Calculated properties

Experiment gives unstrained HfN (B1, Fm-3m) a Debye temperature of 421 K (calorimetric, computed per mole of metal atoms only, low-temperature specific heat). Experiment gives unstrained HfN (cubic, Fm-3m) a Poisson's ratio of 0.25. PBE predicts that hafnium nitride (Fm-3m, no. 225) (on the lattice of TiN) has an elastic stiffness constant C44 of 154.7 GPa, a Hill-averaged Poisson ratio of 0.299, a longitudinal wave velocity of the polycrystalline aggregate of 7.354 km s⁻¹, a polycrystalline shear wave velocity of 3.940 km s⁻¹ and a Debye characteristic temperature from elastic data of 616.2 K.

PBEsol gives a sheet of In3GaSe3S an electron band mass of 0.18 mₑ.

PBE gives Ni2In2Bi (P3m1) a volume per atom of 20.1 Å3/atom.

PBE predicts that hafnium disulfide (P2_1/c, no. 14) has a volume per atom of 20.2 Å3/atom.